Computed values

formula & case & functional & remark & result \\
\hline
Mo2N(001) slab (β phase, Mo/N termination) with MoO(H2O)(NH) adsorbed & - & rev-vdW-DF2 & - & Bader charge on the adsorbate (net) -0.77 e; adsorption-induced work function change at a coverage of one adsorbate per 1.08 nm² -0.53 eV; upper end of the adsorbate's harmonic vibrational spectrum 3694 cm^-1 \\
underdense amorphous InGaZnO4 of density 5.53 g/cm³ & H atom (neighbours Ga at 1.64 Å (which has 3 O), Zn at 1.74 Å (4 O); nearest O at 2.54 and 2.68 Å) at an O vacancy holding two H (charge +2; as one H on metal and a hydroxyl; the missing O was bonded to 1 Ga and 2 Zn; nearest metals Ga at 2.1 Å, Zn at 2.2 Å, Zn at 2.5 Å, Zn at 3.3 Å and Ga at 3.9 Å) & LAK on r2SCAN geometries & such values missed their lab check, which had only other elements; a learned potential made the glass & ²H quadrupole coupling C_Q (eQV_zz/h) 0.079 MHz; asymmetry ηQ of the quadrupole coupling tensor 0.26 \\
N-covered Mo(110) at a coverage of 1.2 N atoms/nm², starting from the clean surface & reaction NH3(g) → N(surface) + 3/2 H2(g), 0.84 nm² cell & rev-vdW-DF2//r2SCAN+rVV10 & r2SCAN+rVV10 missed its lab check & coverage-averaged reaction energy, 0 → this coverage -0.86 eV \\
ZrO2:Ce (Pca2₁, Ce on 12.5% of cation sites) & (111) film at +2% biaxial strain, one quasi-random Zr28Ce4O64 cell & DFT-PBEsol & not checked against measurements & orientationally averaged static dielectric constant, clamped cell 32.8; ε⊥ (static, normal to the film plane, fixed strain) 31.2; mean optical dielectric constant 5.82; εa at fixed strain (static, long axis) 26.0; static relative permittivity εr along the b axis at constant strain 34.7; εcc(0) at fixed strain, c being the polar axis 37.6 \\
reaction tmeda* → CH3N(CH2)CH2CH2N(CH3)CH3* + H* on Ni/Si-terminated NiSi(111) & tmeda: tetramethylethylenediamine & RPBE//rev-vdW-DF2 & - & activation energy from the adsorbed reactant 1.22 eV; TS energy vs. gas-phase reactant 1.30 eV \\
the gas-phase reaction Ni(Me-amd)2 → NiH(Me-amd) + CH3NC(CH3)NCH2 & Me-amd: N,N'-dimethylacetamidinate & rev-vdW-DF2//PBE0-D3(BJ) & not checked against measurements; a ground state's spin is unsure & enthalpy of reaction at 298 K 308.4 kJ mol⁻¹ \\
a-Ta2O5 slab with 4.7 surface OH per nm² & reaction O-[C5H13O2Si]* + Hf(NMe2)4 → O-Hf(NMe2)3* + [C5H13O2Si]NMe2 (Hf(NMe2)4 = tetrakis(dimethylamido)hafnium) at a full inhibitor layer of trimethoxy(propyl)silane (bound by Si(nPr)(OMe)3 + H* → SiC5H13O2* + CH4O; 1.6 per nm²), 1.27 nm² cell & r2SCAN+rVV10 & not checked against measurements; one patch of a glass that a learned potential made; other bonds change too; the separated products may be too high; the slab has a lower form & ΔEr for non-interacting reactants going to non-interacting products 0.08 eV \\
clean tungsten (110) surface & reaction Hf(MeCp)2Me(OMe) → C14H19HfO* + H* (by C-H scission; Hf(MeCp)2Me(OMe) = methoxo(methyl)bis(methylcyclopentadienyl)hafnium) at a full inhibitor layer of pyridine (bound by pyridine → C5H4N* + ½ H2; 4.7 per nm²), less one molecule per cell,, 1.48 nm² cell & optB88-vdW//r2SCAN+rVV10 & not checked against measurements; a product has no bond to the surface, and might desorb; the reference layer relaxed to a lower form & reaction energy from the separated reactants to the adsorbed products 0.13 eV \\